O interstitial at the asymmetric 70° (10 -6 -4 1)/(8 -6 -2 -9) grain boundary in hcp Ru, MLFF-screened site, rank 11 out of 137 counting from the most stable, areal solute concentration 0.99 atoms/nm² / DFT-r2SCAN / d_min(O-Ru) 2.01 Å / O solute Bader net charge -0.99 e / V_Voronoi(O solute) 11.8 Å³